{"formula": "Zn3InAlSe3S3", "sg": "P1", "xc": "CAM-B3LYP", "theoretical VBM–CBM gap [eV]": 5.35}
{"formula": "Ca3S2Se", "sg": "P-3m1", "xc": "PBEsol on HSE06 bands+SOC", "one-third of the trace of the electron mobility tensor at 300 K [cm²/Vs]": 72.05, "electron mobility in the ab plane at 300 K [cm²/Vs]": 72.33, "electron mobility (∥ c, 300 K) [cm²/Vs]": 71.47, "p-type carrier mobility at 300 K (orientational average) [cm²/Vs]": 28.80, "hole drift mobility μ_p (⊥ c, T = 300 K) [cm²/Vs]": 35.72, "300 K hole mobility along the crystallographic c axis [cm²/Vs]": 14.96}
{"formula": "Hg₄ZnS₃Se₂", "sg": "R3m", "case": "using the Cd₄ZnS₃Se₂ cell parameters", "xc": "r2SCAN meta-GGA", "average nearest-neighbor distance ⟨d_NN⟩ [angstrom]": 2.496, "mean distance between the mercury site and the 4 closest atoms [angstrom]": 2.575}
{"formula": "HfTi₂Au", "sg": "P4/mmm", "xc": "PBEsol+DMFT", "max. long-lived d moment (PM state) [μ_B]": 0.222, "largest unscreened (instantaneous) d-shell local moment [μ_B]": 1.661, "quasiparticle mass enhancement": 1.198}